Task: estimate the ωB97M-V/SMD//B3LYP-D4 result for the reaction of liquid water with GeH(SiH3)(OH)-H (a cluster model of SiGe) that breaks the Ge-H bond (pure water, 3 explicit water molecules added, direct reaction, no adduct formed) (remark: this method missed its lab check).
Answer: ΔE_elec of the reactant complex vs. separated reactants -28.3 kJ/mol, electronic energy of the transition state relative to the separated reactants (Ge-O forms, Ge-H breaks and 3 H transfers) 127.4 kJ/mol and product complex (PC) electronic energy relative to infinitely separated reactants -22.1 kJ/mol